Simulation summary

At the binary-encounter-Bethe (BEB) theory on G0W0 levels//ωB97X-D3(BJ) level, gaseous GaMe2(OH2) (name: aquadimethylgallium) (remark: not checked against measurements) shows a total ionisation cross section σ_ion for 8 eV electrons of 0.340 Å², a total ionisation cross section σ_ion for 10 eV electrons of 0.830 Å², a total ionisation cross section σ_ion for 12 eV electrons of 1.45 Å², a total ionisation cross section σ_ion for 15 eV electrons of 2.85 Å², a total ionisation cross section σ_ion for 20 eV electrons of 5.65 Å² and a total ionisation cross section σ_ion for 30 eV electrons of 9.53 Å².
At the binary-encounter-Bethe (BEB) theory on Hartree-Fock orbitals with an ωB97M-V threshold level, gaseous MnCp(CO)2(NH3) (name: amminedicarbonyl(cyclopentadienyl)manganese) (remark: not checked against measurements) shows a total ionisation cross section σ_ion for 8 eV electrons of 0.209 Å², a total ionisation cross section σ_ion for 10 eV electrons of 0.902 Å², a total ionisation cross section σ_ion for 12 eV electrons of 1.87 Å², a total ionisation cross section σ_ion for 15 eV electrons of 3.35 Å², a total ionisation cross section σ_ion for 20 eV electrons of 7.14 Å² and a total ionisation cross section σ_ion for 30 eV electrons of 14.0 Å².
At the binary-encounter-Bethe (BEB) theory on G0W0 levels//ωB97X-D3(BJ) level, gaseous Al(NH2)2 (name: diamidoaluminium) (remark: not checked against measurements) shows a total ionisation cross section σ_ion for 8 eV electrons of 0.00410 Å², a total ionisation cross section σ_ion for 10 eV electrons of 0.415 Å², a total ionisation cross section σ_ion for 12 eV electrons of 1.20 Å², a total ionisation cross section σ_ion for 15 eV electrons of 2.34 Å², a total ionisation cross section σ_ion for 20 eV electrons of 4.36 Å² and a total ionisation cross section σ_ion for 30 eV electrons of 6.96 Å².
According to binary-encounter-Bethe (BEB) theory on G0W0 levels//ωB97X-D3(BJ), gaseous Rh(PF3) (name: (trifluorophosphine)rhodium) (remark: not checked against measurements) has a total ionisation cross section σ_ion for 8 eV electrons of 0.0201 Å², a total ionisation cross section σ_ion for 10 eV electrons of 0.456 Å², a total ionisation cross section σ_ion for 12 eV electrons of 1.38 Å², a total ionisation cross section σ_ion for 15 eV electrons of 2.70 Å², a total ionisation cross section σ_ion for 20 eV electrons of 5.00 Å² and a total ionisation cross section σ_ion for 30 eV electrons of 8.65 Å².
According to binary-encounter-Bethe (BEB) theory on G0W0 levels//ωB97X-D3(BJ), gaseous IrCp(PH3) (name: (cyclopentadienyl)(phosphine)iridium) (remark: not checked against measurements) has a total ionisation cross section σ_ion for 8 eV electrons of 0.624 Å², a total ionisation cross section σ_ion for 10 eV electrons of 2.31 Å², a total ionisation cross section σ_ion for 12 eV electrons of 4.31 Å², a total ionisation cross section σ_ion for 15 eV electrons of 7.65 Å², a total ionisation cross section σ_ion for 20 eV electrons of 13.3 Å² and a total ionisation cross section σ_ion for 30 eV electrons of 20.7 Å².
According to binary-encounter-Bethe (BEB) theory on G0W0 levels//ωB97X-D3(BJ), gaseous ZrF(NMe2) (name: (dimethylamido)fluorozirconium) (remark: not checked against measurements; a ground state's spin is unsure) has a total ionisation cross section σ_ion for 8 eV electrons of 0.658 Å², a total ionisation cross section σ_ion for 10 eV electrons of 1.63 Å², a total ionisation cross section σ_ion for 12 eV electrons of 2.62 Å², a total ionisation cross section σ_ion for 15 eV electrons of 4.18 Å², a total ionisation cross section σ_ion for 20 eV electrons of 7.29 Å² and a total ionisation cross section σ_ion for 30 eV electrons of 11.5 Å².
According to binary-encounter-Bethe (BEB) theory on G0W0 levels//ωB97X-D3(BJ), gaseous Nb(O)Me2 (name: dimethyloxoniobium) (remark: not checked against measurements) has a total ionisation cross section σ_ion for 8 eV electrons of 0.0332 Å², a total ionisation cross section σ_ion for 10 eV electrons of 0.275 Å², a total ionisation cross section σ_ion for 12 eV electrons of 0.926 Å², a total ionisation cross section σ_ion for 15 eV electrons of 2.62 Å², a total ionisation cross section σ_ion for 20 eV electrons of 5.80 Å² and a total ionisation cross section σ_ion for 30 eV electrons of 9.92 Å².
At the binary-encounter-Bethe (BEB) theory on Hartree-Fock orbitals with an ωB97M-V threshold level, gaseous Co(iPr-amd)2 (name: bis(N,N'-diisopropylacetamidinato)cobalt) (remark: not checked against measurements; its ionization threshold is unsure) shows a total ionisation cross section σ_ion for 8 eV electrons of 0.0582 Å², a total ionisation cross section σ_ion for 10 eV electrons of 0.784 Å², a total ionisation cross section σ_ion for 12 eV electrons of 1.86 Å², a total ionisation cross section σ_ion for 15 eV electrons of 5.63 Å², a total ionisation cross section σ_ion for 20 eV electrons of 16.1 Å² and a total ionisation cross section σ_ion for 30 eV electrons of 32.4 Å².
According to binary-encounter-Bethe (BEB) theory on Hartree-Fock orbitals with an ωB97M-V threshold, gaseous ScH (name: scandium monohydride) (remark: not checked against measurements; its ionization threshold is unsure; a ground state's spin is unsure; spin-contaminated) has a total ionisation cross section σ_ion for 8 eV electrons of 0.869 Å² and a total ionisation cross section σ_ion for 10 eV electrons of 1.73 Å².
According to binary-encounter-Bethe (BEB) theory on G0W0 levels//ωB97X-D3(BJ), gaseous Cu(nacnac)(C2H4) (name: (N,N'-dimethyl-2,4-pentanediiminato)(ethylene)copper) (remark: not checked against measurements) has a total ionisation cross section σ_ion for 8 eV electrons of 0.354 Å², a total ionisation cross section σ_ion for 10 eV electrons of 1.24 Å², a total ionisation cross section σ_ion for 12 eV electrons of 2.48 Å², a total ionisation cross section σ_ion for 15 eV electrons of 5.37 Å², a total ionisation cross section σ_ion for 20 eV electrons of 12.0 Å² and a total ionisation cross section σ_ion for 30 eV electrons of 22.0 Å².
At the binary-encounter-Bethe (BEB) theory on G0W0 levels//ωB97X-D3(BJ) level, gaseous Mn(allyl)2 (name: bis(allyl)manganese) (remark: not checked against measurements; a ground state's spin is unsure) shows a total ionisation cross section σ_ion for 8 eV electrons of 0.172 Å², a total ionisation cross section σ_ion for 10 eV electrons of 1.01 Å², a total ionisation cross section σ_ion for 12 eV electrons of 2.14 Å², a total ionisation cross section σ_ion for 15 eV electrons of 4.49 Å², a total ionisation cross section σ_ion for 20 eV electrons of 8.92 Å² and a total ionisation cross section σ_ion for 30 eV electrons of 15.3 Å².
According to binary-encounter-Bethe (BEB) theory on G0W0 levels//ωB97X-D3(BJ), gaseous Fe(C4H6)(CO) (name: (butadiene)(carbonyl)iron) (remark: not checked against measurements; spin-contaminated) has a total ionisation cross section σ_ion for 8 eV electrons of 0.130 Å², a total ionisation cross section σ_ion for 10 eV electrons of 0.742 Å², a total ionisation cross section σ_ion for 12 eV electrons of 1.57 Å², a total ionisation cross section σ_ion for 15 eV electrons of 3.20 Å², a total ionisation cross section σ_ion for 20 eV electrons of 6.72 Å² and a total ionisation cross section σ_ion for 30 eV electrons of 12.1 Å².
At the binary-encounter-Bethe (BEB) theory on G0W0 levels//ωB97X-D3(BJ) level, gaseous TiF2(NH3) (name: amminedifluorotitanium) (remark: not checked against measurements) shows a total ionisation cross section σ_ion for 8 eV electrons of 0.259 Å², a total ionisation cross section σ_ion for 10 eV electrons of 0.605 Å², a total ionisation cross section σ_ion for 12 eV electrons of 0.897 Å², a total ionisation cross section σ_ion for 15 eV electrons of 1.61 Å², a total ionisation cross section σ_ion for 20 eV electrons of 3.35 Å² and a total ionisation cross section σ_ion for 30 eV electrons of 6.06 Å².
According to binary-encounter-Bethe (BEB) theory on Hartree-Fock orbitals with an ωB97M-V threshold, gaseous CrMe2 (name: dimethylchromium) (remark: not checked against measurements; its ionization threshold is unsure) has a total ionisation cross section σ_ion for 8 eV electrons of 0.0288 Å², a total ionisation cross section σ_ion for 10 eV electrons of 0.522 Å², a total ionisation cross section σ_ion for 12 eV electrons of 1.17 Å² and a total ionisation cross section σ_ion for 15 eV electrons of 2.42 Å².
According to binary-encounter-Bethe (BEB) theory on G0W0 levels//ωB97X-D3(BJ), gaseous TeMe(OSiMe3) (name: methyl(trimethylsiloxo)tellurium) (remark: not checked against measurements) has a total ionisation cross section σ_ion for 8 eV electrons of 0.0695 Å², a total ionisation cross section σ_ion for 10 eV electrons of 0.744 Å², a total ionisation cross section σ_ion for 12 eV electrons of 1.83 Å², a total ionisation cross section σ_ion for 15 eV electrons of 4.35 Å², a total ionisation cross section σ_ion for 20 eV electrons of 9.86 Å² and a total ionisation cross section σ_ion for 30 eV electrons of 17.2 Å².
At the binary-encounter-Bethe (BEB) theory on Hartree-Fock orbitals with an ωB97M-V threshold level, gaseous Fe(iPr-amd)2 (name: bis(N,N'-diisopropylacetamidinato)iron) (remark: not checked against measurements) shows a total ionisation cross section σ_ion for 8 eV electrons of 0.0918 Å², a total ionisation cross section σ_ion for 10 eV electrons of 0.804 Å², a total ionisation cross section σ_ion for 12 eV electrons of 1.87 Å², a total ionisation cross section σ_ion for 15 eV electrons of 5.68 Å², a total ionisation cross section σ_ion for 20 eV electrons of 16.3 Å² and a total ionisation cross section σ_ion for 30 eV electrons of 32.7 Å².
According to binary-encounter-Bethe (BEB) theory on G0W0 levels//ωB97X-D3(BJ), gaseous OsMe4 (name: tetramethylosmium) (remark: not checked against measurements) has a total ionisation cross section σ_ion for 8 eV electrons of 0.322 Å², a total ionisation cross section σ_ion for 10 eV electrons of 1.16 Å², a total ionisation cross section σ_ion for 12 eV electrons of 2.31 Å², a total ionisation cross section σ_ion for 15 eV electrons of 4.96 Å², a total ionisation cross section σ_ion for 20 eV electrons of 10.1 Å² and a total ionisation cross section σ_ion for 30 eV electrons of 16.6 Å².
At the binary-encounter-Bethe (BEB) theory on G0W0 levels//ωB97X-D3(BJ) level, gaseous TaMeCl (name: chloro(methyl)tantalum) (remark: not checked against measurements; a ground state's spin is unsure) shows a total ionisation cross section σ_ion for 8 eV electrons of 0.163 Å², a total ionisation cross section σ_ion for 10 eV electrons of 0.875 Å², a total ionisation cross section σ_ion for 12 eV electrons of 1.76 Å², a total ionisation cross section σ_ion for 15 eV electrons of 3.78 Å², a total ionisation cross section σ_ion for 20 eV electrons of 6.93 Å² and a total ionisation cross section σ_ion for 30 eV electrons of 10.6 Å².
At the binary-encounter-Bethe (BEB) theory on Hartree-Fock orbitals with an ωB97M-V threshold level, gaseous TaF(OH) (name: fluoro(hydroxo)tantalum) (remark: not checked against measurements; a ground state's spin is unsure) shows a total ionisation cross section σ_ion for 8 eV electrons of 0.0767 Å², a total ionisation cross section σ_ion for 10 eV electrons of 0.717 Å² and a total ionisation cross section σ_ion for 12 eV electrons of 1.38 Å².
According to binary-encounter-Bethe (BEB) theory on G0W0 levels//ωB97X-D3(BJ), gaseous MoCp2H2 (name: bis(cyclopentadienyl)dihydridomolybdenum) (remark: not checked against measurements) has a total ionisation cross section σ_ion for 8 eV electrons of 0.579 Å², a total ionisation cross section σ_ion for 10 eV electrons of 1.69 Å², a total ionisation cross section σ_ion for 12 eV electrons of 4.03 Å², a total ionisation cross section σ_ion for 15 eV electrons of 8.05 Å², a total ionisation cross section σ_ion for 20 eV electrons of 15.0 Å² and a total ionisation cross section σ_ion for 30 eV electrons of 24.4 Å².
According to binary-encounter-Bethe (BEB) theory on G0W0 levels//ωB97X-D3(BJ), gaseous Mg(allyl) (name: (allyl)magnesium) (remark: not checked against measurements) has a total ionisation cross section σ_ion for 8 eV electrons of 0.403 Å², a total ionisation cross section σ_ion for 10 eV electrons of 1.56 Å², a total ionisation cross section σ_ion for 12 eV electrons of 2.53 Å², a total ionisation cross section σ_ion for 15 eV electrons of 4.17 Å², a total ionisation cross section σ_ion for 20 eV electrons of 6.75 Å² and a total ionisation cross section σ_ion for 30 eV electrons of 9.96 Å².
According to binary-encounter-Bethe (BEB) theory on Hartree-Fock orbitals with an ωB97M-V threshold, gaseous CrI (name: chromium monoiodide) (remark: not checked against measurements; its ionization threshold is unsure) has a total ionisation cross section σ_ion for 8 eV electrons of 0.00773 Å², a total ionisation cross section σ_ion for 10 eV electrons of 0.953 Å², a total ionisation cross section σ_ion for 12 eV electrons of 2.41 Å² and a total ionisation cross section σ_ion for 15 eV electrons of 4.42 Å².
According to binary-encounter-Bethe (BEB) theory on G0W0 levels//ωB97X-D3(BJ), gaseous Sb(NH2)2 (name: diamidoantimony) (remark: not checked against measurements) has a total ionisation cross section σ_ion for 8 eV electrons of 0.207 Å², a total ionisation cross section σ_ion for 10 eV electrons of 0.718 Å², a total ionisation cross section σ_ion for 12 eV electrons of 1.55 Å², a total ionisation cross section σ_ion for 15 eV electrons of 3.06 Å², a total ionisation cross section σ_ion for 20 eV electrons of 5.40 Å² and a total ionisation cross section σ_ion for 30 eV electrons of 8.46 Å².
According to binary-encounter-Bethe (BEB) theory on G0W0 levels//ωB97X-D3(BJ), gaseous W(CO)4(PH3) (name: tetracarbonyl(phosphine)tungsten) (remark: not checked against measurements) has a total ionisation cross section σ_ion for 8 eV electrons of 0.175 Å², a total ionisation cross section σ_ion for 10 eV electrons of 1.43 Å², a total ionisation cross section σ_ion for 12 eV electrons of 2.60 Å², a total ionisation cross section σ_ion for 15 eV electrons of 4.48 Å², a total ionisation cross section σ_ion for 20 eV electrons of 9.38 Å² and a total ionisation cross section σ_ion for 30 eV electrons of 16.5 Å².